Computed values

| Crystal | Symmetry | System | Functional | Remark | Formation energy (EF = Eg/2) [eV] |
|---|---|---|---|---|---|
| tetragonal La₂Ag₂O₂TeSe | P4mm | N_Te, Δμ at the growth limit of lowest defect ΔHf | r2SCAN with HSE06 band edges | - | 3.96 |
| tetragonal Sr₂GaNbO₆ | I4/m | V_O, 4e site, x = 0, y = 0, z = 0.25, in the growth limit that most favours the defect | r2SCAN with HSE06 band edges | further charges may be stable | 0.04 |